First-principles data

When LaZrNi2Ge2 (P-3m1) is calculated with PET-OMat-S (machine-learned potential), the volume per atom is 18.5 A^3/atom. We ran r²SCAN on Zn substituting for Mn in BaSrMn2O5 (P4/mmm) (1 in 8) (remark: not the ground state) and found that its unit-cell parameter a is 3.913 Å, its c is 7.778 Å, its average distance from the dopant site to its 5 nearest neighbors is 2.059 Å and its volume change per atom is -0.144 %.